Computed values

Task: estimate the DFT (PBEsol) result for a sheet of MoSTe (+1% in-plane biaxial strain) (remark: doubtful).
Answer: electron affinity 3.61 eV

Task: estimate the HSE06@PBE result for Sb2STe2 (C2/m).
Answer: calculated Eg (direct) 0.412 eV

Q: What does DFT (PBEsol) give for Cd5SeTe4 (R3m) (remark: doubtful: the gap is so narrow that the bands may be inverted)?
A: The directional harmonic mean hole mass ⟨1/mh*⟩⁻¹ is 0.089 m0.

Task: estimate the PBE+D3(BJ) result for a sheet of CdZnCl4 (C2/m) (1 layer).
Answer: ionization potential 7.84 eV

Q: What does r²SCAN+D3(BJ)-ATM give for a neutral Zn vacancy defect (VZn) (site 1 of 2) in CdZn2O3 (#186) (48-atom simulation cell, with respect to the elemental phases)?
A: The E_f is 5.99 eV.

Task: estimate the DFT (PBEsol) result for a (001) slab of OsGa3 (#136) (film thickness 10.1 Å).
Answer: average nearest-neighbor distance 2.462 Å, height difference between the highest and lowest nuclei in the film 9.658 Å and minimum interatomic distance 2.422 Å

Q: What does SCAN give for SrPdAuGe2 (#22)?
A: The average DOS within approximately ±0.4 eV of the Fermi level is 0.431 states/eV per atom.

Task: estimate the DFT (r2SCAN) result for a substitutional Ni impurity at the Si site (NiSi) in titanium monosilicide (TiSi) (#65) (1/16 substitution).
Answer: lattice parameter along the a axis 3.738 Å, b 3.987 Å, unit-cell edge length c 3.829 Å, average distance from the dopant site to its 12 nearest neighbors 2.695 Å and relative change in mean atomic volume -1.116 %

Q: What does DFT-LDA give for a neutral Zr vacancy defect (VZr) in ZrMo2 (#141) (-0.8% biaxial strain in the (001) plane, 24-atom supercell)?
A: The average DOS within approximately ±0.4 eV of the Fermi level is 0.856 states/eV per atom.

Q: What does DFT (r2SCAN) give for hexagonal molybdenum phosphide?
A: The enthalpy of formation is -0.71 eV per atom.

Task: estimate the DFT (PBE) result for NiAg3 (#221).
Answer: lattice parameter along the a axis 4.003 Å, density ρ 9.894 g/cm3, average nearest-neighbor distance 2.831 Å and minimum interatomic distance 2.831 Å

Q: What does hybrid DFT (HSE06) give for ordered Sc0.5Al0.5N (#156)?
A: The calculated largest gap near EF is 4.505 eV and the calculated ε(lowest unoccupied) − ε(highest occupied) is 4.505 eV.

Q: What does WC give for a (010) slab of TiCrO4 (#65) (film thickness 6.5 Å) (remark: doubtful: it includes the strain energy of another functional's geometry)?
A: The surface energy σ is 0.60 J m⁻².

Q: What does DFT (PBEsol) give for Hf substituting for Ca in CsCl-type CaTl (Pm-3m) (12.5% Hf) (remark: doubtful)?
A: The average DOS within approximately ±0.4 eV of the Fermi level is 0.566 states/eV per atom.

Q: What does DFT (PBEsol) give for the (010) surface of AgSe (C2/c) (6.2 Å film) (remark: doubtful)?
A: The surface energy σ is 0.72 J m⁻².

Task: estimate the vdW-DF-C09 result for β-LuAlB4 (remark: doubtful).
Answer: average DOS within approximately ±0.4 eV of the Fermi level 0.120 states/eV per atom